Q: What does LDA on r²SCAN+rVV10 geometries give for a vacuum-separated HfO2 (201) slab containing 8 cation planes and constructed from the antipolar orthorhombic structure (space group Pbca) (indices for (a, b, c) = (10.0, 5.2, 5.0) Å, 3 H2O(ads) per 74 Å² on each side) (remark: the same calculation in r2SCAN+rVV10 missed its lab check)?
A: The surface energy σ (mean of both faces, relative to the crystal and free H2O at 0 K) is 0.49 J/m^2 and the adsorption energy per H2O relative to the bare film (negative if favorable) is -2.099 eV.

Q: What does r²SCAN on r²SCAN+rVV10 geometries give for a freestanding (110)-oriented monoclinic Hf0.5Zr0.5O2 (P21/c) thin film with a thickness of 8 cation layers (alternating Hf/Zr planes, 3 extra O in peroxide form per face per 38 Å² cell) (remark: not checked against measurements)?
A: The surface energy σ (mean of both faces, relative to the crystal and free O2 at 0 K) is 2.27 J/m^2, the total energy referenced to the bulk monoclinic (P21/c) crystal and isolated O2 molecules at T = 0 K is 675.4 meV per cation, the polymorph energy of the bulk from which the slab was cut, measured from the monoclinic (P21/c) bulk is 0.3 meV per cation, the adsorption energy per O atom as peroxide, relative to the bare film and O2 (negative if favorable) is 0.548 eV and the absolute vacuum-level difference between the two surfaces is 0.50 eV.